Computed values

We ran HSE06 ΔSCF on r2SCAN+rVV10 geometries on a Si atom (in I2Si; bonded to 2 I, and to 2 O of the surface) of the adsorbed product of the step O-H* + O-SiI3* → (O)2SiI2* + HI (earlier: SiI4 binds at O-H and loses I as HI) on amorphous SiO2 surface with OH at an areal density of 4.1 nm⁻² (coverage 0.69 per nm²) (remark: its lab check passed, but had no case like this; one small patch, and a learned potential made the glass; the surface is metastable, as it has a lower form; the product may have lower forms) and found that its EB(Si 2p3/2) (adsorbate-free surface E_vac = 0, calibrated to one experimental line) is 108.95 eV and its ΔEB(Si 2p3/2) relative to the substrate line is 0.04 eV.

We ran DD-PBE0 on HSE06 geometries on C on O's site next to Lu on Hf's site in monoclinic HfO2 (P21/c) (charge 0, spin 1/2, on the O site with 3 Hf at a mean 2.08 Å, about C1 symmetry, nucleus: Hf with 6 O at 2.07 to 2.27 Å and 1 C at 2.22 Å, 2.22 Å from the atom with the most spin) (remark: the isotropic part lacks core polarization) and found that its isotropic hyperfine coupling constant of ¹⁷⁷Hf is -19.5 MHz and its axial part (A∥ − A_iso)/2 of the ¹⁷⁷Hf hyperfine tensor is 1.27 MHz.